DFT results

bare Ir(111), surface Ir atom (bonded to 9 Ir, and to F of the adsorbate; level with the adsorbate-free surface's top heavy atom) beside reacted SF4 (split into F3S (on Ir) and F (on Ir)), coverage 0.98 per nm²; r2SCAN ΔSCF on r2SCAN+rVV10 geometries (remark: its lab check passed, but had no case like this; other products may be lower); Ir 4f7/2 core-electron binding energy (CEBE) from EF on a scale anchored to one measured line 60.95 eV; XPS chemical shift of Ir 4f7/2 from the substrate component 0.15 eV; initial-state contribution to the Ir 4f7/2 core-level shift relative to the substrate peak 0.14 eV; Ir 4f7/2 XPS shift due to final-state effects, measured from the substrate's own peak 0.01 eV